Simulation summary

Within r²SCAN+rVV10//rev-vdW-DF2, Ir(100) with an adlayer of Si atoms (1.19 nm² cell) (remark: lies above a mixture of thinner and denser layers in rev-vdW-DF2) is found to have a mean formation energy per adsorbate (8.4 per nm², against SiH4(g) and H2(g)) of -2.03 eV.

P_Ge-Hf_Ge in alpha-quartz germanium dioxide (charge +1, atom: Hf with 4 O at 1.92 to 2.01 Å, part of the defect) was studied in HSE06 ΔSCF on r²SCAN geometries (remark: such values missed their lab check, which had only other elements; the frozen core may make Hf's shifts 10 to 20% too large), where its core-level Hf 4f binding-energy shift (relative to Hf on Ge's site at charge 0) equals 1.02 eV.

An O atom (bonded to 1 In and 3 Zn; 3.39 Å from the defect) at interstitial H (charge +1; as a hydroxyl; nearest metals Zn at 2.3 Å, Zn at 2.4 Å, In at 2.7 Å, Zn at 2.9 Å and Zn at 3.2 Å) in amorphous InZnO_x (In/Zn = 1/3) was studied in DFT (r2SCAN) (remark: not checked against measurements; a learned potential made the glass; includes a lasting rearrangement of the glass; without the cell's charged background, about 0.2 eV higher per unit of positive charge; with the core hole its sign may differ), where its initial-state O 1s binding-energy shift (relative to its element's mean in the defect-free film) equals 0.14 eV and its initial-state O 1s binding-energy shift (relative to the same atom without the defect) equals -0.07 eV.

Within DFT (PBEsol), polar orthorhombic (Pca21) Hf0.5Zr0.5O2 with Ba on 3.12% of the cation sites and compensating vacancies on 1.56% of the O sites ((001) film at 0% biaxial strain, one quasi-random Zr16Hf15BaO63 cell, uniform polarization reversal through the tetragonal structure) (remark: not checked against measurements; the tetragonal structure is no minimum here, so the path may pass by others) is found to have a switching barrier of 64.1 meV per formula unit, an energy of the reversed state relative to the start, with the dopants left in place of 44.7 meV per formula unit and a spontaneous polarization (half the charge switched along c) of 47.9 μC/cm².

Within HSE06-D3(BJ)//r²SCAN+rVV10, the reaction As(CH3)3(g) → As(CH3)2* + CH3* (dissociative adsorption; As(CH3)2 goes to the Sb atom and CH3 to the Ga atom) at two bonded surface atoms (bare Ga and bare Sb) on clean GaSb(110) surface (1.58 nm² cell) (remark: r2SCAN+rVV10 missed its lab check on barriers; a lower path may exist; one fragment hasn't reached its own site; other bonds change too) is found to have a reverse barrier of -0.01 eV.

An ordered monolayer of the phosphonic acid C12H27O3P (R-PO(OH)2 → RPO3H* + ½ H2, R = dodecyl) on Al(111) (clean surface) (4.15 molecules per nm², 2 per cell) was studied in BEEF-vdW on rev-vdW-DF2 geometries (remark: not checked against measurements), where its work function of the uncoated surface equals 4.27 eV.

the reaction PO* → O* + P* on Pt(111) was studied in rev-vdW-DF2 (remark: this method missed its lab check), where its activation barrier from the adsorbed reactant equals 2.15 eV.

NH3-assisted hydrolysis of the Si–O bond in the SiO2 cluster model Si(OSiH3)3-OH in aqueous solution (3 further explicit waters, etchant at 1 mol/L, associative path) was studied in PBE0-D3(BJ)/SMD//B3LYP-D4 (remark: this method missed its lab check; in ωB97M-V/SMD it lies below a neighboring minimum, so is no barrier from that side), where its Gibbs energy of the second transition state relative to the separated reactants (H transfer, 25 °C) equals 43.2 kJ/mol.